According to GGA-PBEsol, a neutral Mg-site vacancy in Cs2MgI4 [I4/mmm] (cell size N_atoms = 35) (remark: doubtful: the moment doesn't fit the electron count, so bands are partly filled on this k-mesh) has a net spin moment of the cell of 1.495 μB and a largest spin moment on one atom of 0.266 μB. According to HLE16, Fe incorporated on the Ge sublattice (site 3 of 3) in calcium metagermanate wollastonite (site fraction 1/6) has a net spin moment of the cell of 4.003 μB and a largest spin moment on one atom of 3.291 μB. According to SOGGA, a neutral Te-site vacancy (site 5 of 7) in W2Mo2STe7 [P3m1] (cell size N_atoms = 36) has a net spin moment of the cell of 1.976 μB and a largest spin moment on one atom of 0.576 μB. At the GGA-PBEsol level, Be incorporated on the Ga sublattice in hexagonal InGaO3 (site fraction 1/6) (remark: doubtful) shows a net spin moment of the cell of 1 μB.